Calculated properties

Tl13Sb5O2 in P-1, no. 2, wavelength: 633, thickness: 10 / r2SCAN+rVV10 / lowest principal plasma energy: 0.50 eV / principal plasma energy ratio ħω_p,mid/ħω_p,max: 0.64 / optical reflectance for 633 nm light: 59 % / localized surface plasmon resonance quality factor −ε1/ε2 at 633 nm: 0.00 / L* value: 82 / CIELAB a*: 0.00
MgZr3N4 in Pm-3m, no. 221, wavelength: 633, thickness: 10 / r²SCAN / lowest principal plasma energy: 6.32 eV / principal plasma energy ratio ħω_p,mid/ħω_p,max: 1 / transparency bandwidth above the lowest plasmon energy: 0.82 eV / optical reflectance for 633 nm light: 48 % / localized surface plasmon resonance quality factor −ε1/ε2 at 633 nm: 0.68 / L* value: 71